Calculated properties

Calculations on a neutral P vacancy in RaCd2P2 (space group I4/mmm) (25-atom cell) with PBEsol (remark: doubtful) yield a net magnetic moment of the simulation cell (spin only) of 0.002 μB and a maximum local spin moment of 0.000 μB.
Calculations on the neutral Rb self-interstitial in ordered Cs₀.₅Rb₀.₅Li₂Sb (space group #25) (32-atom host supercell) with r2SCAN+D3(BJ)-ATM (remark: doubtful) yield a net magnetic moment of the simulation cell (spin only) of 0.000 μB and a maximum local spin moment of 0.000 μB.
With TPSS, we obtain for O substituting for F in LiNbF6 (space group R-3) (16.7% O) a net magnetic moment of the simulation cell (spin only) of 1 μB and a maximum local spin moment of 0.726 μB.
Calculations on Mg-site As in rock-salt MgO (1-in-27 replacement) with PBEsol (remark: doubtful) yield a net magnetic moment of the simulation cell (spin only) of 0.333 μB and a maximum local spin moment of 0.108 μB.
With r²SCAN, we obtain for Mg-site Hf in bridgmanite (MgSiO₃) (space group #62) (1-in-8 replacement) (remark: doubtful: the moment doesn't fit the electron count, so bands are partly filled on this k-mesh) a net magnetic moment of the simulation cell (spin only) of 1.407 μB and a maximum local spin moment of 0.671 μB.
Calculations on a neutral Mn-on-Te antisite defect (7-fold site) in K₆MnTe₄ (space group #186) (44-atom host supercell) with PBEsol (remark: doubtful: the moment doesn't fit the electron count, so bands are partly filled on this k-mesh) yield a net magnetic moment of the simulation cell (spin only) of 23.5 μB and a maximum local spin moment of 4.266 μB.
With LDA, we obtain for Br substituting for S in ReSSe (space group I-4m2) (1 in 8) (remark: doubtful: the moment doesn't fit the electron count, so bands are partly filled on this k-mesh) a net magnetic moment of the simulation cell (spin only) of 0.713 μB and a maximum local spin moment of 0.130 μB.
With PBEsol, we obtain for In-site Ti (site 1 of 4) in In₄Al₃PAs₆ (space group #160) (1-in-12 replacement) (remark: doubtful: it relaxed to a cell whose proportions differ from the given one's by over 8%) a net magnetic moment of the simulation cell (spin only) of 0.993 μB and a maximum local spin moment of 0.695 μB.
Calculations on a neutral K-site vacancy (11-fold site) in K₇NbAs₄ (space group #31) (24-atom host supercell) with r²SCAN yield a net magnetic moment of the simulation cell (spin only) of 1 μB and a maximum local spin moment of 0.108 μB.
With r²SCAN, we obtain for Ir substituting for Hf in HfO2 (space group P42/nmc) (1 in 8) a net magnetic moment of the simulation cell (spin only) of 1 μB and a maximum local spin moment of 0.579 μB.
Calculations on vanadium-site Ni in scheelite-type YVO₄ (doped with 25% nickel) with LDA yield a net magnetic moment of the simulation cell (spin only) of 5 μB and a maximum local spin moment of 1.938 μB.
Calculations on Mo-site Au (6-fold site) in beta′-MoO₃ (1-in-8 replacement) with WC yield a net magnetic moment of the simulation cell (spin only) of 1 μB and a maximum local spin moment of 0.687 μB.
Calculations on a neutral S-site vacancy in BaMgS₂O₈ (space group #148) (48-atom host supercell) with r²SCAN yield a net magnetic moment of the simulation cell (spin only) of 6 μB and a maximum local spin moment of 1.439 μB.
With PBEsol, we obtain for O-site N (site 8 of 8) in ordered Mg₀.₁₂₅Cd₀.₃₇₅Zn₀.₅O (space group #6) (1-in-16 replacement) a net magnetic moment of the simulation cell (spin only) of 1 μB and a maximum local spin moment of 0.473 μB.
With r²SCAN, we obtain for Bi-site Sn in FeBi₂HfO₆ (space group #14) (1-in-8 replacement) a net magnetic moment of the simulation cell (spin only) of 17 μB and a maximum local spin moment of 3.752 μB.
Calculations on a neutral P-site vacancy in SiP (space group #164) (36-atom host supercell) with r2SCAN+rVV10 (remark: doubtful) yield a net magnetic moment of the simulation cell (spin only) of 1 μB.